Calculated properties

When Pd3Ni4 (space group R-3m, rhombohedral) (spins ferromagnetic) is calculated with DFT-LDA, the density of states within about 0.4 eV of the Fermi level is 1.622 states/eV per atom, the spin polarisation near the Fermi level is -49.55 % and the largest spin moment on one atom is 0.711 μB.

When IrCo2Cu2Al10 (space group P4mm) (+3% biaxial strain in the (001) plane, other dimensions held) is calculated with RPBE, the density of states within about 0.4 eV of the Fermi level is 0.468 states/eV per atom, the energy relative to the unstrained cell is 18.17 meV/atom and the mean in-plane stress, positive in tension is 5.523 GPa.

When Pb2Si6CGe7 (space group P3m1, trigonal) (at 1.5 GPa) is calculated with vdW-DF-cx, the density of states within about 0.4 eV of the Fermi level is 0.207 states/eV per atom.

We ran r2SCAN meta-GGA on MoGe2C3 (space group P63mc, hexagonal) and found that its density of states within about 0.4 eV of the Fermi level is 0.249 states/eV per atom.

We ran DFT (PBE) on ZrTiVN3 (space group P3m1, trigonal) and found that its density of states within about 0.4 eV of the Fermi level is 0.553 states/eV per atom.

When BiPd (space group Cmc21, orthorhombic) is calculated with r2SCAN meta-GGA, the density of states within about 0.4 eV of the Fermi level is 0.449 states/eV per atom.

We ran PBE+D3(BJ) on Ag5CuSn6 (space group P-3m1) (-1% biaxial strain in the (0001) plane) and found that its density of states within about 0.4 eV of the Fermi level is 0.352 states/eV per atom and its mean in-plane stress, positive in tension is -1.420 GPa.

We ran DFT-LDA on Ru2RhAl3 (space group Pmmm, orthorhombic) (remark: doubtful) and found that its density of states within about 0.4 eV of the Fermi level is 0.520 states/eV per atom.

When Ta5V2C6Si (space group R3m, rhombohedral) (+1% biaxial strain in the (0001) plane) is calculated with DFT (PBEsol), the density of states within about 0.4 eV of the Fermi level is 0.468 states/eV per atom, the energy relative to the unstrained cell is 3.531 meV/atom and the mean in-plane stress, positive in tension is 5.115 GPa.

We ran DFT (PBE) on Ta2TiCo9 (space group P-3m1, trigonal) (+2.4% uniaxial strain along [0001]) and found that its density of states within about 0.4 eV of the Fermi level is 1.231 states/eV per atom, its energy relative to the unstrained cell is 8.227 meV/atom and its uniaxial stress, positive in tension is 9.265 GPa.

We ran PBE+D3(BJ) on Si2CGe (space group P3m1, trigonal) (+4.5% shear strain between [11-20] and [1-100]) and found that its density of states within about 0.4 eV of the Fermi level is 0.191 states/eV per atom.

We ran r2SCAN meta-GGA on Li2Mn3GaO8 (space group R-3m, rhombohedral) (+0.75% shear strain between [11-20] and [0001]) and found that its density of states within about 0.4 eV of the Fermi level is 0.215 states/eV per atom, its spin polarisation near the Fermi level is -64.30 %, its largest spin moment on one atom is 2.565 μB, its energy relative to the unstrained cell is 0.139 meV/atom and its shear stress is 0.522 GPa.

We ran r2SCAN meta-GGA on NbW2CN2 (space group P3m1) and found that its density of states within about 0.4 eV of the Fermi level is 0.497 states/eV per atom.

We ran DFT-LDA on LiFeNbO4 (space group Imma, orthorhombic) (+2.4% uniaxial strain along [100], other dimensions held) (remark: doubtful) and found that its density of states within about 0.4 eV of the Fermi level is 0.373 states/eV per atom and its spin polarisation near the Fermi level is -80.11 %.

When MnPtAs (space group P-62m, hexagonal) (spins ferromagnetic) is calculated with DFT (PBE), the density of states within about 0.4 eV of the Fermi level is 0.532 states/eV per atom, the spin polarisation near the Fermi level is 0.60 % and the largest spin moment on one atom is 3.750 μB.

When RhPtO4 (space group Pmmm, orthorhombic) (+1.2% biaxial strain in the (001) plane) is calculated with DFT (PBE), the density of states within about 0.4 eV of the Fermi level is 0.603 states/eV per atom, the energy relative to the unstrained cell is 4.775 meV/atom and the mean in-plane stress, positive in tension is 5.957 GPa.

When LiCo2S2O2 (space group Cm, monoclinic) is calculated with DFT-LDA (remark: doubtful), the density of states within about 0.4 eV of the Fermi level is 0.560 states/eV per atom.

When Ca2Ni6P5 (space group I4/mmm, tetragonal) (+3% uniaxial strain along [001], other dimensions held) is calculated with r2SCAN meta-GGA, the density of states within about 0.4 eV of the Fermi level is 0.558 states/eV per atom.

We ran DFT (PBEsol) on TiPO4 (space group Cmcm) (+1% biaxial strain in the (010) plane) (remark: doubtful) and found that its density of states within about 0.4 eV of the Fermi level is 0.275 states/eV per atom.

When NbCrP (space group Pnma, orthorhombic) is calculated with DFT (PBEsol), the density of states within about 0.4 eV of the Fermi level is 0.805 states/eV per atom, the spin polarisation near the Fermi level is 17.66 % and the largest spin moment on one atom is 1.364 μB.

When B7N6As (space group I-4m2) is calculated with DFT (PBE), the density of states within about 0.4 eV of the Fermi level is 0.065 states/eV per atom.

We ran r2SCAN meta-GGA on Ti2Ta2NbVC6 (space group Amm2) (-3% uniaxial strain along [001]) and found that its density of states within about 0.4 eV of the Fermi level is 0.374 states/eV per atom, its energy relative to the unstrained cell is 18.71 meV/atom and its uniaxial stress, positive in tension is -19.88 GPa.

When Ca2Cu (space group Pnma) (+2.4% uniaxial strain along [100]) is calculated with PBE+D3(BJ), the density of states within about 0.4 eV of the Fermi level is 0.785 states/eV per atom, the energy relative to the unstrained cell is 1.773 meV/atom and the uniaxial stress, positive in tension is 0.623 GPa.

When IrPdSi2 (space group Pmm2, orthorhombic) is calculated with DFT (PBE), the density of states within about 0.4 eV of the Fermi level is 0.308 states/eV per atom.